DFT results

Task: estimate the r²SCAN result for Pt2ZnGa4 (space group R-3m).
Answer: Ga 4p orbital occupancy per atom 2.1 and occupied Ga 4p band centre relative to EF -3.77 eV

Task: estimate the r²SCAN+rVV10 result for K3Na3SnI8 (space group R-3m).
Answer: K 3p orbital occupancy per atom 6.0, barycentre of the filled part of the K 3p band referenced to the valence band edge Ev -13.26 eV, Sn 5s orbital occupancy per atom 2.0, barycentre of the filled part of the Sn 5s band referenced to the valence band edge Ev -5.16 eV, Sn 5p orbital occupancy per atom 1.7 and I 5p orbital occupancy per atom 5.6

Q: What does r²SCAN give for IrCu5Ga2 (space group Pbam)?
A: The Ga 4p orbital occupancy per atom is 2.6 and the occupied Ga 4p band centre relative to EF is -4.49 eV.

Q: What does r²SCAN give for Sr2Pd2Pt (space group Immm)?
A: The Pd 4d orbital occupancy per atom is 9.6, the occupied Pd 4d band centre relative to EF is -2.75 eV, the Pt 5d orbital occupancy per atom is 9.3 and the occupied Pt 5d band centre relative to EF is -2.62 eV.

Q: What does r²SCAN give for Pt2CuAu6 (space group C2/m)?
A: The Pt 5d orbital occupancy per atom is 9.2, the occupied Pt 5d band centre relative to EF is -2.62 eV, the Cu 3d orbital occupancy per atom is 9.8, the occupied Cu 3d band centre relative to EF is -2.26 eV, the Au 5d orbital occupancy per atom is 9.7 and the occupied Au 5d band centre relative to EF is -4.42 eV.

Q: What does r²SCAN+rVV10 give for C7H5CuN6S (space group P2_1/c)?
A: The H 1s orbital occupancy per atom is 0.6, the barycentre of the filled part of the H 1s band referenced to the valence band edge Ev is -8.02 eV, the S 3p orbital occupancy per atom is 4.3 and the barycentre of the filled part of the S 3p band referenced to the valence band edge Ev is -3.53 eV.

Q: What does r²SCAN give for CuAuAl2 (space group Pmm2)?
A: The Cu 3d orbital occupancy per atom is 9.7, the occupied Cu 3d band centre relative to EF is -3.91 eV, the Au 5d orbital occupancy per atom is 9.6, the occupied Au 5d band centre relative to EF is -6.22 eV, the Al 3p orbital occupancy per atom is 2.4 and the occupied Al 3p band centre relative to EF is -4.71 eV.

Task: estimate the r²SCAN+rVV10 result for CuC10N4H4S4Cl2 (space group P-1).
Answer: H 1s orbital occupancy per atom 0.6, barycentre of the filled part of the H 1s band referenced to the valence band edge Ev -7.05 eV, S 3p orbital occupancy per atom 3.7, barycentre of the filled part of the S 3p band referenced to the valence band edge Ev -4.69 eV, Cl 3p orbital occupancy per atom 5.6 and barycentre of the filled part of the Cl 3p band referenced to the valence band edge Ev -2.93 eV